DFT results

Sr3Ir4Sn4 (space group I-43m) by DFT (r2SCAN) -> electron-phonon coupling strength 0.64, relative contribution of the three lowest phonon branches to λ 15 %, critical temperature for superconductivity 2.4 K, Tc (anisotropic) 2.5 K, Tc (McMillan) 2.7 K, superconducting transition temperature from the Allen–Dynes formula 2.8 K
PrCu₄Al₈ (space group I4/mmm, tetragonal) by DFT (r2SCAN) -> Drude plasma energy 4.5 eV, RMS Fermi speed 0.71 ×10⁶ m/s, N_↑(EF) + N_↓(EF) 0.24 per eV per atom, electron-phonon coupling strength 0.25, λtr 0.25, median phonon energy weighted by α_tr²F(ω)/ω 21 meV
Rb2TiBr6 (space group Fm-3m), electrons by r2SCAN + SOC (remark: The undoped crystal's own electrons and holes change the coefficient by 10 μV/K or more up to 10¹⁸ per cm³ at 900 K, and the second set's often at heavier doping and lower temperature too. Those values hang on the gap, and on giving electrons and holes the same relaxation time. r2SCAN usually makes a gap too narrow. HSE06 gives these bands a gap of 2.51 eV) -> max. power factor/τ (T = 300 K) 19 ×10¹⁰ W/(m K² s), max. power factor/τ (T = 600 K) 21 ×10¹⁰ W/(m K² s), max. power factor/τ (T = 900 K) 20 ×10¹⁰ W/(m K² s)
ZnIn₂SnO₆ (space group R3, rhombohedral) by hybrid DFT (HSE06) -> optical dielectric constant 4.09, real part of the refractive index 2.02, double refraction 0.051, electronic zero-frequency reflectivity R(0) 0.115, electronic dipole polarizability 14.6 Å³ per formula unit
In₃AsP₂ (space group Cc, monoclinic) by r2SCAN + SOC (remark: The undoped crystal's own electrons and holes change the coefficient by 10 μV/K or more up to 10¹⁸ per cm³ at 900 K, and the second set's often at heavier doping and lower temperature too. Those values hang on the gap, and on giving electrons and holes the same relaxation time. r2SCAN usually makes a gap too narrow. HSE06 gives these bands a gap of 1.02 eV) -> undoped Seebeck coefficient at 600 K -446 μV K⁻¹, undoped Seebeck coefficient at 900 K -277 μV K⁻¹
AgMg2AlTe4 (space group I-42m), holes by HSE06 + SOC -> absolute Seebeck coefficient S(T = 900 K) at doping level N = 1e+18 cm⁻³ 679 μV K⁻¹, absolute Seebeck coefficient S(T = 900 K) at doping level N = 1e+19 cm⁻³ 481 μV K⁻¹, absolute Seebeck coefficient S(T = 900 K) at doping level N = 1e+20 cm⁻³ 288 μV K⁻¹, absolute Seebeck coefficient S(T = 900 K) at doping level N = 1e+21 cm⁻³ 118 μV K⁻¹
Ag2TiTe3O12 (space group C2/m) by DFT (r2SCAN) -> dimensionless Fröhlich coupling strength for electrons 1.98, electron-polaron binding energy Eb 125 meV, electron polaron effective mass 0.70 m_e, hole–LO-phonon Fröhlich coupling αh 4.37, polaronic binding energy of a hole 284 meV, ⟨ħω_LO⟩ 62 meV
NaSnP (space group P63mc), at 300 K by r2SCAN+rVV10 -> κL along a 5.2 W/mK, lattice thermal conductivity along the b axis 5.2 W/mK, κL along c 1.7 W/mK